According to r²SCAN with HSE06 band edges, antisite Nb on the Al sublattice (NbAl) in Sr4AlNbO8 (space group P21/c) (in the growth that favours it most) (remark: further charges may be stable) has a formation energy for E_F in the middle of the band gap of -2.06 eV. According to r²SCAN with HSE06 band edges, W on Nb's site in Ba6SnNb4O18 (space group R-3m) (site 6c at 0 0 0.45, in the growth that favours it most) (remark: further charges may be stable) has a formation energy for E_F in the middle of the band gap of -0.89 eV. According to r²SCAN+rVV10 with HSE06 band edges, antisite N on the Sb sublattice (NSb) in hexagonal antiperovskite Ba3SbN (in the growth that favours it most) has a formation energy for E_F in the middle of the band gap of 2.07 eV. According to r²SCAN with HSE06 band edges, a S substitutional on N (SN) in tantalum(V) nitride (space group Cmcm) (site 8f at 0 0.05 0.12, in equilibrium with the phases into which the crystal would decompose) (remark: further charges may be stable) has a formation energy for E_F in the middle of the band gap of 0.65 eV. According to r²SCAN with HSE06 band edges, H at an interstitial site (H(i)) in Ruddlesden–Popper BaLa2In2O7 (in the growth that favours it most) has a formation energy for E_F in the middle of the band gap of 0.45 eV. According to r²SCAN with HSE06 band edges, antisite Sn on the Nb sublattice (SnNb) in foordite (tin niobate) (in the growth that favours it most) (remark: further charges may be stable) has a formation energy for E_F in the middle of the band gap of 0.69 eV. At the r²SCAN with HSE06 band edges level, V on Mg's site in Ca3MgO4 (space group Cmmm) (in the growth that favours it most) (remark: Its formation energy is below zero at every Fermi level, so either the crystal takes up this defect in bulk, or a competing phase that would limit it isn't listed) shows a formation energy for E_F in the middle of the band gap of -0.65 eV. At the r²SCAN with HSE06 band edges level, Si on V's site in CaV2O6 (space group C2/m) (in the growth that favours it most) (remark: further charges may be stable) shows a formation energy for E_F in the middle of the band gap of 2.59 eV. According to r²SCAN with HSE06 band edges, an Al substitutional on Hf (AlHf) in SrCa3Hf4O12 (space group Pm) (site 2c at 0.99 0.25 0.46, in the growth that favours it most) has a formation energy for E_F in the middle of the band gap of 0.05 eV. At the r²SCAN with HSE06 band edges level, Mn on In's site in InPS4 (space group I-4) (in the growth that favours it most) shows a formation energy for E_F in the middle of the band gap of 0.24 eV. At the r²SCAN with HSE06 band edges level, a La substitutional on Ba (LaBa) in BaSi7N10 (space group Pc) (in the growth that favours it most) (remark: further charges may be stable) shows a formation energy for E_F in the middle of the band gap of 0.83 eV. According to r²SCAN+rVV10 with HSE06 band edges, a Bi substitutional on Mo (BiMo) in 2H-molybdenum disulfide (space group P63/mmc) (in the growth that favours it most) has a formation energy for E_F in the middle of the band gap of 4.21 eV. According to r²SCAN with HSE06 band edges, Li at an interstitial site (Li(i)) in rock-salt barium oxide (space group Fm-3m) (in the growth that favours it most) has a formation energy for E_F in the middle of the band gap of -0.06 eV. At the r²SCAN with HSE06 band edges level, Cl on O's site in La2WO6 (space group Pmn21) (site 2a at 0 0.45 0.54, in the growth that favours it most) (remark: further charges may be stable) shows a formation energy for E_F in the middle of the band gap of 0.31 eV. At the r²SCAN+rVV10 with HSE06 band edges level, antisite O on the F sublattice (OF) in L-antimony(III) oxyfluoride (space group Pnma) (in the growth that favours it most) shows a formation energy for E_F in the middle of the band gap of 0.48 eV. According to r²SCAN with HSE06 band edges, a Mo substitutional on vanadium (Mo(V)) in AlV3O9 (space group C2/c) (site 8f at 0.12 0.1 0.18, in the growth that favours it most) has a formation energy for E_F in the middle of the band gap of -0.12 eV.